[r²SCAN] Ni8Sn2Sb (space group #71), (001)-oriented surface, d_slab = 10.9 Å: average nearest-neighbour interatomic distance = 2.507 Å, vertical distance between the film's topmost and bottommost nuclei = 9.168 Å, minimum nearest-neighbour distance = 2.478 Å
[GGA-PBEsol] LaAuInGa2, (100) slab, thickness ≈ 9 Å, indexed as {100} in the underlying tetragonal cell, Tl substituted for the outermost Ga: average nearest-neighbour interatomic distance = 2.797 Å, thickness d from the bottommost to the topmost atom = 8.231 Å, substituent–host NN distance in the slab = 2.767 Å
[r²SCAN+D3(BJ)] ScBi4SbTe9 (space group #8), two-dimensional structure, 2L: average nearest-neighbour interatomic distance = 3.000 Å, thickness d from the bottommost to the topmost atom = 18.10 Å, mean interlayer d-spacing = 10.50 Å
[HSE] Th2N2S (space group #164), (11-20)-oriented surface, d_slab = 4.0 Å: average nearest-neighbour interatomic distance = 2.325 Å, vertical distance between the film's topmost and bottommost nuclei = 1.996 Å, minimum nearest-neighbour distance = 2.177 Å
[GGA-PBEsol] BaPb2F5I (space group #129), (100)-oriented surface, d_slab = 9.0 Å: average nearest-neighbour interatomic distance = 2.430 Å, vertical distance between the film's topmost and bottommost nuclei = 8.683 Å, minimum nearest-neighbour distance = 2.167 Å
[GGA-PBEsol] HgSbAs (space group #160), (11-20)-oriented surface, d_slab = 9.7 Å: average nearest-neighbour interatomic distance = 2.747 Å, vertical distance between the film's topmost and bottommost nuclei = 8.455 Å, minimum nearest-neighbour distance = 2.600 Å
[r²SCAN] Hf2CSi (space group #194), (11-20)-oriented surface, d_slab = 6.5 Å: average nearest-neighbour interatomic distance = 2.200 Å, vertical distance between the film's topmost and bottommost nuclei = 4.896 Å, minimum nearest-neighbour distance = 2.112 Å
[r²SCAN] BaZn2AlGe (space group I4mm), (100) surface, 13.3 Å film: average nearest-neighbour interatomic distance = 2.760 Å, vertical distance between the film's topmost and bottommost nuclei = 11.53 Å, minimum nearest-neighbour distance = 2.520 Å